Calculated properties

K3Tb2BiTe6 (space group C2/m, no. 12) by r2SCAN+rVV10 (remark: 4f levels left out) → computed bandgap 2.3 eV
Sr2Bi2O5 (space group Ima2, no. 46) by r2SCAN → formation energy -2.0 eV per atom